BeZnO2 in Pna21, (120)-oriented surface
functional: r2SCAN meta-GGA
surface energy: 1.3 J/m2

AgZnGaS3 in C2221, (110) surface
functional: r2SCAN meta-GGA
surface energy: 0.5 J/m2

Sc2O3 in Pna21, (011) surface
functional: r2SCAN meta-GGA
surface energy: 1.4 J/m2

Ga2GeTe2 in P-3m1, (10-18) surface
functional: r²SCAN+rVV10
surface energy: 0.7 J/m2

HfCu2Ba2S5 in C2/m, (31-1)-oriented surface
functional: r2SCAN meta-GGA
surface energy: 0.4 J/m2

Ag4PbMg13In2Te20 in I-4, (101) surface
functional: r²SCAN+rVV10
remark: perhaps lowered by a distortion
surface energy: 0.5 J/m2

Na14Cd3Sb4O20 in P1, (1-10) surface
functional: r2SCAN meta-GGA
remark: may be polar
surface energy: 0.7 J/m2

Nb4Sc4Ba7RbO24 in P-43m, (100)-oriented surface
functional: r2SCAN meta-GGA
surface energy: 1.1 J/m2